First-principles data

According to r2SCAN ΔSCF on r2SCAN+rVV10 geometries, a C atom (in a molecule with no bond to the surface; bonded to H and 2 C; one of 5 alike) of intact adsorbed PhSH on hydroxylated (0001) surface of α-Al2O3 with a bridging OH density of 15.3 nm⁻² (adsorbate coverage of 0.73 per nm²) (remark: its lab check passed, but had no case like this) has a C 1s BE (vs. E_vac of the adsorbate-free surface, one-point calibration to experiment) of 289.40 eV.